Calculated properties

H-terminated Si(111) except at the reaction site, reaction H2O(g) → OH* + H* (dissociative adsorption) at two neighbouring top atoms (bare Si and bare Si), 1.15 nm² supercell by RPBE//r2SCAN+rVV10 (remark: not checked against measurements) → adsorption energy before reaction (negative if bound) -0.49 eV, reaction energy (from the separated reactants to the product) -2.49 eV